With r2SCAN+U, we obtain for NiIrF6 (R-3) an electron effective mass of 18.00 electron masses.
Calculations on MgCaSrSbP (Cmc2_1) with r2SCAN+rVV10 yield an electron effective mass of 0.39 electron masses.
Calculations on Sr3(BO3)2 (strontium orthoborate) (Pnnm) with r²SCAN yield an electron effective mass of 0.54 electron masses.
Calculations on SrNaAsO4 (Pnma) with r²SCAN yield an electron effective mass of 0.49 electron masses.
Calculations on TlLiNaSb (F-43m) with r²SCAN yield an electron effective mass of 0.19 electron masses.
With r²SCAN, we obtain for LiGeNbO5 (Pnma) an electron effective mass of 2.80 electron masses.
With r2SCAN+rVV10, we obtain for UMg2Rb3Se6 (C2/m) an electron effective mass of 8.00 electron masses.
Calculations on ZrBiSbO6 (P-31c) with r²SCAN yield an electron effective mass of 0.52 electron masses.
With r2SCAN+rVV10, we obtain for C10H11BrO3 (Cc) an electron effective mass of 19.00 electron masses.
With r²SCAN, we obtain for Rb2Ti(IO3)6 (R-3) an electron effective mass of 4.10 electron masses.
Calculations on InLuO3 (P6_3cm) with r²SCAN yield an electron effective mass of 0.36 electron masses.
With r²SCAN, we obtain for TbScGe2O7 (C2) an electron effective mass of 0.49 electron masses.
With r2SCAN+U, we obtain for Co3OF5 (P21) an electron effective mass of 46.00 electron masses.
Calculations on PaMo2O8 (Cm) with r²SCAN yield an electron effective mass of 3.10 electron masses.
With r²SCAN, we obtain for IrTi2Ba4O10 (Cmce) an electron effective mass of 25.00 electron masses.
Calculations on Pu2AgKS4 (Cmcm) with r²SCAN yield an electron effective mass of 6.20 electron masses.
Calculations on ordered ZnTe0.5S0.5 (Cm) with r²SCAN yield an electron effective mass of 0.17 electron masses.
Calculations on In2Se5 (C2/m) with r2SCAN+rVV10 yield an electron effective mass of 0.24 electron masses.
With r²SCAN, we obtain for Sr(BF4)2 (strontium tetrafluoroborate) (C2/m) an electron effective mass of 0.66 electron masses.
With r2SCAN+rVV10, we obtain for C2H5N3O4S2 (P212121) an electron effective mass of 7.90 electron masses.
With r2SCAN+U, we obtain for WNbO5 (C2/c) an electron effective mass of 0.79 electron masses.
Calculations on CrFeAc2O6 (P4/mmm) with r2SCAN+U yield an electron effective mass of 5.80 electron masses.
With r²SCAN, we obtain for BaSnS2O8 (P-3) an electron effective mass of 2.10 electron masses.
Calculations on PuKBr4 (C2/m) with r2SCAN+rVV10 yield an electron effective mass of 7.30 electron masses.